Calculated properties

With DFT (r2SCAN), we obtain for cubic TiCo2Be in Fm-3m, #225 a crystallographic density Dx of 6.82 g/cc, a ΔE vs. competing phases of -43 meV per atom, an E_coh per atom of 4.83 eV atom⁻¹ and a density of states at the Fermi energy of 0.08 per eV per atom.
Calculations on tetragonal ScFe4P2 in P4_2/mnm, #136 with DFT (r2SCAN) yield a crystallographic density Dx of 6.00 g/cc, a ΔE vs. competing phases of 19 meV per atom, an E_coh per atom of 4.82 eV atom⁻¹ and a density of states at the Fermi energy of 0.62 per eV per atom.
With DFT (r2SCAN), we obtain for orthorhombic Pr6SiN4 in Cmcm, #63 a volume of 20.7 Å³/atom.
With r2SCAN+rVV10, we obtain for hexagonal CaNi3Ga2 in P6/mmm, #191 a volume of 14.6 Å³/atom.
Calculations on triclinic AgZn3GaS5 in P1, #1 with DFT (r2SCAN) yield a magnetic moment of 0.00 μB per atom.
Calculations on KCrF3 in C2/m with r2SCAN+U yield a magnetic moment of 0.00 μB per atom.
With optB86b-vdW, we obtain for tetragonal Zr2SiAsTe2 in P-4m2, #115 a volume of 23.0 Å³/atom.
Calculations on Mn2TeO6 in P42/mnm with DFT (r2SCAN) yield a maximum magnetic moment on an individual atom of 3.32 Bohr magnetons, a Js of 0.00 T and a magnetic energy difference ΔE = E_other − EFM (lowest-energy other order) of -39 meV per magnetic atom.
With the Bethe-Salpeter equation (on r2SCAN's bands), we obtain for rhombohedral Ba2BiNbO6 in R-3, #148 (gap: HSE06) an Eb^BSE (lowest singlet exciton) of 0.166 eV, an energy of the first bright exciton relative to the lowest singlet exciton of 0.000 meV, an energy of the first non-dark singlet exciton relative to the lowest singlet of 0.000 meV, a total oscillator strength density of the lowest-lying bright exciton of 0.31 per nm³ and a polarization-maximized oscillator strength of the lowest bright excitonic transition of 0.9 per nm³.
Calculations on cubic Ba2CaTeO6 in Fm-3m, #225 with an estimate of Ce³⁺'s light (r2SCAN+U ΔSCF and a learned potential's force constants) yield a predicted Stokes shift ΔS of the Ce³⁺ activator of 0.32 eV and an est. emission FWHM per band (Ce³⁺ doublet, 300 K) of 274 meV.
Calculations on rhombohedral NaBS2 in R-3c, #167 with r2SCAN+rVV10 yield a shear modulus G of 8 GPa and a modulus of elasticity of 21 GPa.
With r2SCAN+rVV10, we obtain for orthorhombic RaLaAuS3 in Cmcm, #63 a formation energy of -1.86 eV atom⁻¹.